DFT results

Q: What does r²SCAN give for the Σ5 (670)//(9-20) asymmetric [001] tilt boundary in fcc Rh?
A: The distance from the centre of the largest interstitial void to the nearest atomic nucleus is 2.20 Å.